DFT results

rhombohedral Ti₂Be₃Ga [#166], no spin by DFT (r2SCAN) → rigidity modulus 115 GPa, Young's modulus (Y) 269 GPa